DFT results

Crystal; Symmetry; Method; BSE absorption cross-section at the first Li K-edge peak [Mb]
Al1 Cs2 F6 Li1; No. 225; the Bethe-Salpeter equation for an X-ray absorption spectrum (on r2SCAN's bands); 32.9
α-lithium aluminium oxide; -; the Bethe-Salpeter equation for an X-ray absorption spectrum (on r2SCAN's bands); 14.7
LiHF2; R-3m; the Bethe-Salpeter equation for an X-ray absorption spectrum (on r2SCAN's bands); 7.320
LiBH4; I-4; the Bethe-Salpeter equation for an X-ray absorption spectrum (on r2SCAN's bands); 21.4
H3 Li1 S2; No. 12; the Bethe-Salpeter equation for an X-ray absorption spectrum (on r2SCAN's bands); 6.700